* tantalum interstitial in amorphous In₂O₃, defect charge +5, EF at mid-gap, mean over cells (lowest-energy site in each): DFT (r2SCAN) (remark: not checked against measurements; a learned potential made the glass) solution energy with respect to elemental bulk Ta -9.34 eV, solution energy relative to an isolated Ta atom -17.26 eV
* RuSi (space group Pm-3m), Zn on Ru's site: optB86b-vdW on r²SCAN geometries (remark: not checked against measurements) solution energy of Zn relative to bulk Zn and bulk Ru 3.19 eV
* TiSi₂ (titanium disilicide) (space group Cmcm), interstitial I, energetically most favorable site, I dislodges Si and takes its place, 6 Ti and 9 Si around I, host Si moved off regular sites, for HI decomposing to dissolved I and free H₂: DFT (r2SCAN) (remark: not checked against measurements; the lowest interstitial has a host atom off its site, which may take a high barrier to reach; the small cell strains the interstitial, raising its energy) dissolution energy neglecting zero-point vibrations 8.80 eV, heat of solution with zero-point correction 8.82 eV
* HfN (space group Fm-3m), P trapped at a vacancy of N, P next to 6 Hf, including the vacancy's formation, P taken from PH3 with release of H2, removed N referred to the pure element: PBEsol on rescaled r²SCAN geometries (remark: not checked against measurements) dissolution energy neglecting zero-point vibrations 3.71 eV, E_sol incl. r2SCAN ZPE 3.56 eV